At the N12 level, Hf substituting for Ag in φ-AgIn2 (space group I4/mcm) (1 in 8) shows a substitutional energy of 0.44 eV.